Computed values

Formula, Case, Functional, Remark, Isotropic ¹⁷O hyperfine coupling [MHz], Principal ¹⁷O hyperfine value (smallest in size) [MHz], Principal ¹⁷O hyperfine value (middle in size) [MHz], Principal ¹⁷O hyperfine value (largest in size) [MHz]
InGaZnO4 in the amorphous state, "O atom (neighbours Ga at 1.91 Å (which has 5 O), In at 2.16 Å (4 O), In at 2.20 Å (5 O); 4.4 Å from the defect) at an O vacancy holding one H (charge 0; as H on metal; the missing O was bonded to 1 In, 1 Ga and 1 Zn; nearest metals Ga at 1.8 Å, Zn at 2.1 Å, In at 2.5 Å, Zn at 2.7 Å and Zn at 3.2 Å)", LAK on r²SCAN geometries, not checked against measurements; a learned potential made the glass; it may ionize in a larger cell; this form is never the stable one in HSE06, -55.7, -43.2, -43.8, -79.9